With PET-MAD-S 1.6 (machine-learned potential), we obtain for Mg2LaTaO6 (space group R-3) (+2% [11-20] uniaxial strain) an energy relative to the unstrained cell of 3.458 meV/atom and a uniaxial stress, positive in tension of 4.334 GPa.